First-principles data

Task: estimate the r2SCAN result for NaCo9Si4 in I4/mcm.
Answer: density 6.60 g/cm3, decomposition energy (negative if stable) 99 meV per atom, atomization energy per atom 4.62 eV atom⁻¹ and D(EF) 0.52 per eV per atom

Q: What does r2SCAN give for BaTiAs2 in P4/nmm?
A: The density is 4.99 g/cm3, the decomposition energy (negative if stable) is -3 meV per atom, the atomization energy per atom is 4.32 eV atom⁻¹ and the D(EF) is 0.07 per eV per atom.

Q: What does r²SCAN+U give for Mg2MnAl2V3O2(PO4)4(OH)F in Pm?
A: The density is 3.20 g/cm3.

Task: estimate the r²SCAN+U result for NiV2O5 in Cmcm.
Answer: density 4.55 g/cm3 and decomposition energy (negative if stable) 44 meV per atom

Task: estimate the r2SCAN result for Zr3N in P6322.
Answer: density 6.52 g/cm3, atomization energy per atom 6.50 eV atom⁻¹ and D(EF) 0.386 per eV per atom

Task: estimate the r2SCAN result for CaRu2Ge2 in I4/mmm.
Answer: density 7.13 g/cm3, decomposition energy (negative if stable) -78 meV per atom, atomization energy per atom 5.05 eV atom⁻¹ and D(EF) 0.38 per eV per atom

Task: estimate the r²SCAN+rVV10 result for Ag2PtMoTe6 in P3.
Answer: density 8.23 g/cm3, decomposition energy (negative if stable) 43 meV per atom, atomization energy per atom 3.55 eV atom⁻¹ and D(EF) 0.39 per eV per atom

Experimentally, VOF (rutile, P42/mnm) has a density of 4.46 g/cm³ (directly observed density).
Q: What does r²SCAN+U give for VOF in P41212?
A: The density is 4.33 g/cm3 and the decomposition energy (negative if stable) is 6 meV per atom.

Q: What does r²SCAN+rVV10 give for FrNdCdPo2Te in Cmcm?
A: The density is 7.08 g/cm3 and the decomposition energy (negative if stable) is -5 meV per atom.

Q: What does r2SCAN give for W3SiN6 in P-3m1?
A: The density is 10.92 g/cm3, the decomposition energy (negative if stable) is 165 meV per atom, the atomization energy per atom is 6.30 eV atom⁻¹ and the D(EF) is 0.14 per eV per atom.

Q: What does r2SCAN give for YAu3O3 in P63/mmc?
A: The density is 10.60 g/cm3, the decomposition energy (negative if stable) is 301 meV per atom and the atomization energy per atom is 4.46 eV atom⁻¹.

Q: What does r²SCAN+rVV10 give for AuSnO(BO3) in P-1?
A: The density is 6.71 g/cm3, the decomposition energy (negative if stable) is 177 meV per atom and the atomization energy per atom is 5.17 eV atom⁻¹.